Simulation summary

Compound & Symmetry & Case & Functional & Remark & Result \\
\hline
Zr$_5$Ge$_4$ & P6$_3$/mcm & Sc-on-Zr substitution (ScZr) (8-fold site), 1/20 substitution & GGA-PBEsol & - & substitutional energy 0.33 eV \\
Cu2AsSe2S & Cmc21 & (010) surface, 7.3 Å film & PET-OMat-S (machine-learned potential) & - & surface formation energy 0.09 J/m2 \\
ZrSnGe$_2$Si$_4$O$_{16}$ & Cm & - & MS2 & - & calculated E$_{gap}$ 3.03 eV \\
Mg$_2$PdBi & P4/mmm & - & GGA-PBEsol & doubtful & mean Fermi speed 8.177 10⁵ m/s \\
CdAs2 & Pna21 & (010) surface, 8.5 Å film & PBEsol+D3(BJ) & - & workfunction 4.78 eV \\
NiCu & I4$_1$/amd & (001) slab, film 15.7 angstroms in thickness & HSE & doubtful & workfunction 4.06 eV \\
HfSi2O6 & C2/c & neutral Si-on-Hf antisite, 36-atom cell & HSE & - & calculated max. energy gap near E$_F$ 6.927 eV; calculated energy separation between the highest filled and lowest empty states 6.927 eV \\
Pd$_5$Al$_2$ & C2/c & - & GGA-PBEsol & - & density of states within about 0.4 eV of the Fermi energy 0.408 states/eV per atom; Voigt–Reuss–Hill shear modulus 40.37 GPa; isotropic Young's modulus in the Voigt–Reuss–Hill (VRH) scheme 112.4 GPa; Poisson's ratio (Hill) 0.392; v$_L$ (polycrystal) 4.847 km s⁻¹; transverse sound velocity v$_t$ of the polycrystalline aggregate 2.039 km s⁻¹ \\
YAuCuIn & F$\bar{4}$3m & (110) slab, film 4.8 angstroms in thickness & HSE & - & density of states within about 0.2 eV of the Fermi energy 0.365 states/eV per atom \\
In$_2$Ga$_3$Al$_2$P$_7$ & R3m & - & GGA-PBEsol & - & Voigt–Reuss–Hill shear modulus 43.01 GPa; isotropic Young's modulus in the Voigt–Reuss–Hill (VRH) scheme 109.2 GPa; C11 142.7 GPa; C12 49.28 GPa \\
Cd4ZnSeTe4 & R3m & - & SevenNet-0 (machine-learned potential) & without LO-TO splitting & maximum zone-center phonon frequency (no LO-TO splitting) 165 cm-1 \\
CaMgZn$_2$Se$_4$ & Amm2 & - & PET-OMAD-S (machine-learned potential) & - & formation energy per atom -0.99 eV per atom \\
Sr3Co2O4Cl2 & I4/mmm & (101) surface, 7.6 Å film & r2SCAN+rVV10 & doubtful & DOS spin polarization near E$_F$ -13.27 % \\
Ti5Ge3 & P63/mcm & Fe substituting for Ti (8-fold site), 1 in 20 & HSE & doubtful & M$_{tot}$ per cell 3.388 Bohr magnetons \\
Mg$_2$Al$_2$S$_2$Se$_3$ & P$\bar{3}$m1 & isolated sheet, thickness of 2 layers & rVV10 & - & calculated lowest direct bandgap 1.189 eV \\
La$_5$Ga$_2$Sn & I4/mcm & neutral Ga-on-La antisite defect (GaLa) (14-fold site), 32-atom host supercell & r²SCAN & - & density of states within about 0.4 eV of the Fermi energy 0.935 states/eV per atom \\